* a-In–Ga–Zn–O with cation ratio In:Ga:Zn = 5:1:6, O atom (bonded to 1 In and 3 Zn; 2.63 Å from the defect) at an O vacancy with one H 2.1 Å away (charge -1; as H on metal; the missing O was bonded to 2 In and 2 Zn; the metals nearest to the vacant site are In at 1.4 Å, Zn at 2.2 Å, Zn at 2.6 Å, Zn at 2.7 Å and In at 2.7 Å): r2SCAN (remark: not checked against measurements; a learned potential made the glass; the structure isn't a minimum in HSE06; it may ionize in a larger cell; metals trap two of the electrons, and in HSE06 such forms are almost never as stable as charge +1; without the cell's charged background, about 0.2 eV higher per unit of positive charge; with the core hole its sign may differ) initial-state O 1s core-level binding energy shift relative to the O average in the defect-free film -0.03 eV, initial-state O 1s core-level binding energy shift relative to the same atom in the defect-free structure -0.16 eV
* hexagonal La₂O₃ (space group No. 164), oxygen-hafnium pair (Oᵢ–Hf_La), charge +2, spin 1/2, about C1 symmetry, nucleus: La with 7 O at 2.32 to 2.73 Å, 2.65 Å from the atom with the most spin: DD-PBE0 on HSE06 geometries (remark: the isotropic part lacks core polarization) ¹³⁹La Fermi contact hyperfine coupling 10.3 MHz, lanthanum-139 axial hyperfine parameter b (with A∥ = a + 2b) 18.8 MHz
* the reaction Al(N(CH3)2)3* → Al(N(CH3)2)2* + N(CH3)2* on Al-terminated RuAl(100) precovered with 1.9 PF3 per nm², 1.61 nm² cell: RPBE//rev-vdW-DF2 (remark: only an estimate, as no saddle converged; a reactant or product has no intact minimum) ETS relative to the gas-phase reactant -0.20 eV, change in transition-state energy from the clean surface, with both energies relative to the gas 0.31 eV
* amorphous In-Zn oxide (In:Zn = 5:1), O atom (bonded to 3 In and 1 Zn; 3.43 Å from the defect) at an O vacancy holding two H (charge 0; as two H on metals; the missing O was bonded to 3 In; nearest metals In at 1.8 Å, In at 2.2 Å, In at 2.3 Å, In at 3.1 Å and In at 3.3 Å): LAK on r²SCAN geometries (remark: such values missed their lab check; a learned potential made the glass; includes a lasting rearrangement of the glass) ¹⁷O NMR quadrupolar coupling parameter C_Q -1.15 MHz
* Ge(100)-(2×1):H,OH with one of each on every dimer and all OH along the same edge of the row, C atom (in C8H24N4Ta; bonded to 3 H and N; one of 8 alike) of the adsorbed product of the step O-H* + Ta(NMe2)5 → O-Ta(NMe2)4* + HNMe2, coverage = 0.78/nm2: r²SCAN ΔSCF on r²SCAN+rVV10 geometries (remark: not checked against measurements; the product may have lower forms) carbon 1s core-level binding-energy shift relative to C bonded to 3 H and N in gaseous Ta[N(CH3)2]5 -0.46 eV, initial-state part of the C 1s shift (relative to C bonded to 3 H and N in gaseous Ta(NMe2)5) 0.49 eV, final-state (screening) part of the C 1s shift (relative to C bonded to 3 H and N in gaseous Ta(NMe2)5) -0.95 eV
* reaction MoH2Cp2* → MoH2(cyclo[CCHCHCHCH])(Cp)* + H* on Mo(321): harmonic transition-state theory on optB88-vdW//rev-vdW-DF2 (remark: the same calculation in rev-vdW-DF2 missed its lab check on barriers; an adsorbate's ring lies on the surface, and has nearly left its metal; it probably has a faster way to split) log10(kf/s⁻¹) at 200 °C 7.5, log10(kf/s⁻¹) at 300 °C 8.3, log10(kf/s⁻¹) at 400 °C 8.8, log10 of the reverse rate constant in s⁻¹ at 300 °C, per site at unit coverages -3.6
* Al1 N1, zirconium-titanium pair (Zr_Al–Ti_Al), charge -1, spin 1/2, about Cs symmetry, nucleus: N with 2 Al at 1.80 Å, 1 Ti at 2.05 Å and 1 Zr at 2.09 Å, 2.09 Å from the atom with the most spin: r²SCAN on HSE06 geometries (remark: the ground state is unsure) ¹⁴N NQCC -0.94 MHz, N↑ − N↓ in the atom's Voronoi cell 0.039 electrons
* Ru1 Si1 (space group No. 221), iridium diffusion by exchange with a vacancy, replacing ruthenium, with a ruthenium-site vacancy as its partner: optB86b-vdW on r²SCAN geometries (remark: not checked against measurements; an upper bound; activation energies built on it missed their lab check) migration energy for three-dimensional diffusion 3.86 eV, E_saddle,max (solute hops) − E_min (solute–vacancy pair) 3.62 eV
* Sn on B's site beside O on N's site in free-standing monolayer h-BN: rev-vdW-DF2 (remark: the conduction band edge is a weakly bound state; such values missed their lab check) (-/0) CTL below the CBM 0.08 eV
* oxygen vacancy near the interface between Al₂O₃ and In-terminated InP(001), 0.1 Å into the amorphous Al2O3 from interface 1, the upper cation-terminated (001) face of InP against Al2O3, total charge 0, reaction: the O vacancy + H2 → 2 H on its cations: HSE06 + transition-state theory with a kT/h prefactor (remark: one path at one site in one model; the products have a lower arrangement; not checked against measurements) zero-point-corrected log10 of the reverse reaction rate in s⁻¹ at 125 °C -0.1, zero-point-corrected log10 of the reverse reaction rate in s⁻¹ at 400 °C 5.4
* reaction Ni(CH2CHCH2)(Cp)* → Ni(CH2CHCH2)* + (Cp)* on Al/Ni-terminated NiAl(110) precovered with 4.3 C2H5 per nm², surface cell area 0.94 nm²: rev-vdW-DF2 (remark: this method missed its lab check on clean surfaces' barriers; the layer rearranges into a higher form than its reference, and a lower one may exist; a lower path, on which other bonds change too, may exist; a lower path may have been missed; only an estimate, as no saddle converged) activation barrier relative to the adsorbed reactant 2.38 eV, ETS relative to the gas-phase reactant 2.00 eV
* α-quartz SiO2 (space group P3221), Ge on Si's site next to interstitial Na, net spin 0 μB at charge +1 and 1 μB at charge 0, in a metastable form at charge +1: HISS (remark: one charge is never the lowest (negative U); one vibration describes it poorly; from an extrapolated curve; such values missed their lab check) Huang-Rhys parameter for charge state 0, from the relaxed geometry of charge state +1 120
* the product complex of the gas-phase protolysis Cu(P(CH3)3)(acac) + HCl → Cu(P(CH3)3)Cl + Hacac, singlet; Hacac: acetylacetone (enol), acac: acetylacetonate: r²SCAN-D4//ωB97X-D3(BJ) (remark: not checked against measurements) H_rel (298 K, separated reactants as zero) -80.2 kJ/mol
* (110) facet of α-PdCl₂, reaction Pd* + PEt3(g) → Pd(PEt3)* at a top Pd atom (originally bonded to 4 Cl), 1.55 nm² surface cell: rev-vdW-DF2//r²SCAN+rVV10 (remark: not checked against measurements) reaction energy of the ligand's uptake -1.55 eV
* a-In–Ga–Zn–O with cation ratio In:Ga:Zn = 3:2:1, In atom (bonded to 6 O; 3.39 Å from the defect) at an O vacancy (charge +2; the missing O was bonded to 1 In and 2 Ga; nearest metals In at 2.3 Å, Ga at 2.3 Å, Ga at 2.4 Å, In at 2.9 Å and In at 3.4 Å): LAK on r²SCAN geometries (remark: such values missed their lab check, which had only other elements; a learned potential made the glass; includes a lasting rearrangement of the glass) quadrupole coupling constant C_Q of ¹¹⁵In -80 MHz
* AlH3(N(CH3)3) adsorbed on Al/Rh-terminated RhAl(110) precovered with 15.8 Rh per nm², surface cell area 1.01 nm²: rev-vdW-DF2 (remark: an adsorbed state may be short-lived; it may split as it lands) shortest Al–Rh bond length between adsorbate and surface 2.38 Å, shortest H–Rh bond length between adsorbate and surface 1.65 Å, d(Al–N) in the adsorbate 2.01 Å, d(C–N) in the adsorbate 1.49 Å, longest Al–H bond in the adsorbed species 1.90 Å
* gas-phase dissociative ionization e⁻ + CoCp(chd) → CoCp + chd⁺ + 2 e⁻, chd: 1,3-cyclohexadiene: PBE0-D3(BJ)//ωB97X-D3(BJ) (remark: not checked against measurements) Eth (thermochemical, 0 K) 10.18 eV
* O vacancy near the interface of amorphous Al₂O₃ on the (001) surface of bixbyite In₂O₃, at a depth of 4.1 Å in amorphous Al₂O₃ from interface 2, 3-fold coordinated by Al: TASK (remark: one site in one model; one charge is only metastable; the same calculation in HSE06 missed its lab check) ε(+1/0) − E_VBM of bixbyite In₂O₃ 3.33 eV
* α-Al₂O₃, hafnium-fluorine pair (Hf_Al–F_O), in the q = -2 charge state: r2SCAN (remark: such values missed their lab check) ΔEB(O 1s) w.r.t. perfect bulk (initial-state approx., 1 atom, 2.3 Å from defect center) -1.16 eV, ΔEB(O 1s) w.r.t. perfect bulk (initial-state approx., 1 atom, 2.5 Å from defect center) -0.99 eV, ΔEB(O 1s) w.r.t. perfect bulk (initial-state approx., 1 atom, 2.6 Å from defect center) -0.95 eV, mean initial-state O 1s binding energy shift of 2 atoms at 2.7 Å from the defect centre, relative to the pristine crystal -1.14 eV, initial-state O 1s ΔBE referenced to the defect-free host (1 atom, distance to defect center 3.0 Å, algebraic minimum over 2 nonequivalent sites at that distance) -1.03 eV, initial-state O 1s core-level shift (CLS, binding-energy scale) from pristine bulk for one atom in the shell 3.0 Å from the defect center, higher in value of the shell's 2 site classes -0.60 eV
* the reaction SiH3CH3* → SiH2CH3* + H* on Si-terminated IrSi(011) (axes b < a < c) precovered with 8.9 CH3 per nm², 1.57 nm² cell: RPBE//rev-vdW-DF2 (remark: the layer has a lower arrangement that the search missed; counts from the reactant's rearranged layer; the top may be too high, as its layer is in a higher form than the reactant's; the clean surface's value is doubtful) change in transition-state energy from the clean surface, with both energies relative to the gas 2.88 eV
* clean (100) facet of the cubic polymorph of TaN (distorted structure), O atom (in CH3O; bonded to C, and to Ta of the surface) of reacted SiMe3(OMe) (split into C3H9Si (on N) and CH3O (on Ta)), coverage = 0.65/nm2: r²SCAN ΔSCF on r²SCAN+rVV10 geometries (remark: its lab check passed, but had no case like this; the thin slab distorts; the surface is metastable, as it has a lower form; the slab is probably too thin, so it may be 0.4 eV off; other products may be lower) BE(O 1s) relative to the Fermi edge with single-line experimental calibration 531.59 eV
* fluorine incorporated in place of oxygen in an amorphous oxide of In, Ga and Zn in the atomic ratio 2:3:1, where the host O atom was bonded to Ga at 1.88 and 2.02 Å, to Zn at 2.12 Å and to In at 2.22 Å: r2SCAN (remark: a learned potential made the glass; not checked against measurements; one site in one model; includes a lasting rearrangement of the glass) Fermi level, counted upwards from the conduction band minimum, at which the ion takes two electrons and parts into a neutral O vacancy and a distant ion (charge +1) 0.99 eV
* amorphous In-Ga-Zn oxide (In:Ga:Zn = 10:1:1), O atom (bonded to 3 In and 1 Ga; 2.94 Å from the defect) at an O vacancy holding two H (charge +2; as one H on metal and a hydroxyl; the missing O was bonded to 3 In and 1 Ga; nearest metals Ga at 1.8 Å, In at 2.2 Å, In at 2.5 Å, In at 2.8 Å and In at 3.6 Å): r2SCAN (remark: such values missed their lab check; a learned potential made the glass; includes a lasting rearrangement of the glass) ¹⁷O NMR quadrupolar coupling parameter C_Q -2.78 MHz, EFG asymmetry parameter η 0.18
* amorphous In-Ga-Zn oxide (In:Ga:Zn = 1:3:2), O atom (bonded to 1 In and 2 Ga; 3.02 Å from the defect) at interstitial H (charge -1; as H on metal; nearest metals Ga at 1.6 Å, Zn at 1.8 Å, Ga at 3.1 Å, In at 3.2 Å and Ga at 3.3 Å): LAK on r²SCAN geometries (remark: such values missed their lab check; a learned potential made the glass; usually not the lowest form at this charge) ¹⁷O NMR quadrupolar coupling parameter C_Q 4.26 MHz
* 4H-SiC (space group No. 186), substitutional iridium impurity at the silicon site, 4H polytype, charge -2, spin 3/2, on the hexagonal site of Si, about C3v symmetry, nucleus: Ir with 4 C at 2.06 to 2.08 Å, part of the defect and with the most spin: PBEsol on HSE06 geometries (remark: transition-metal guests' couplings missed their lab check; the orbital term is left out, and may be large; the isotropic part lacks core polarization) anisotropic ¹⁹³Ir hyperfine constant b (A∥ = a + 2b) -0.50 MHz
* Ni→Al substitution (Ni in place of Al) at the Σ3 (111)[11̄0] symmetric tilt GB in CsCl-structure IrAl, ground-state solute position, one solute per 0.62 nm² of boundary: r2SCAN distance from the Ni solute to the nearest Al atom 2.36 Å, distance from the Ni solute to the nearest Ir atom 2.67 Å, Bader charge on the Ni solute atom -0.59 e, Hirshfeld-partitioned magnetic moment of solute Ni 0.00 μ_B, Voronoi volume of the Ni solute 14.9 Å³
* hydrogen interstitial (H_i) in a-In-Sn-Zn-O with In:Sn:Zn = 3:1:2, sample #5 (145 atoms), Fermi level at the CBM, relative to ½H₂: r2SCAN (remark: a learned potential made the glass; the activation energy is too high, to judge by measurements on In-Ga-Zn oxides) E_form,min + E_mig (long-range), charge +1 -0.40 eV
* amorphous indium-gallium oxide (3:1 In:Ga), H atom (of a hydroxyl; nearest O at 0.991 and 1.74 Å; its O has In at 2.14 Å (which has 6 O), In at 2.16 Å (5 O)) at interstitial H (charge -1; as a hydroxyl; nearest metals Ga at 2.4 Å, In at 2.4 Å, In at 2.5 Å, In at 2.7 Å and In at 3.5 Å): r2SCAN (remark: such values missed their lab check, which had only other elements; a learned potential made the glass; metals trap two of the electrons, and in HSE06 such forms are almost never as stable as charge +1; includes a lasting rearrangement of the glass) C_Q (e²qQ/h) of ²H 0.214 MHz, EFG asymmetry parameter η 0.09
* Sb2Te3, recoiling Te atom, tetradymite structure, bonded to 6 Sb, 140-atom cell at 0 K, at r2SCAN+rVV10's lattice, kicked along [0.07 -1 0.93 0.13], 47° from pointing at a bonded neighbour, on a line that passes 1.9 Å from the Te atom 4.0 Å ahead: r²SCAN molecular dynamics (remark: not checked against measurements) displacement threshold energy Ed for creating a stable defect of any kind 12.5 eV, threshold displacement energy for Frenkel pair formation (not necessarily involving the struck atom) 12.5 eV
* hydroxylated bixbyite Y2O3(111), with 3.1 bridging OH per nm², reaction OH* + N2H4 → NHNH2* + H2O (surface group's replacement), 1.94 nm² cell: r²SCAN+rVV10 ZPE contribution to the adsorption energy of the intact reactant 0.02 eV, ΔZPE (separated reactants → separated products) -0.12 eV
* CF₃CO adsorbed on Ir(111) with an O precoverage of 5.8 nm⁻², surface cell area 1.03 nm²: rev-vdW-DF2 net QTAIM charge on the adsorbate -0.31 e, adsorption-induced work function shift Δφ 0.14 eV, highest-frequency harmonic mode of the adsorbate 1404 cm^-1
* interstitial O near the a-Al₂O₃/a-InGaZn₄O₇ interface, amorphous InGaZn₄O₇ layer, 6.4 Å away from interface 2, bonded to 3 indium atom(s) when the charge is 0 and 3 when it is -2: TASK (remark: one site in one model; includes a wider rearrangement of the stack; the defect moves or rebonds away from this site; not converged with the cell's size; its depth differs with its charge; the same calculation in HSE06 missed its lab check) spacing of the (q/q−1) and (q+1/q) charge transition levels, U_eff = ε(q/q−1) − ε(q+1/q), at q = -1 -0.62 eV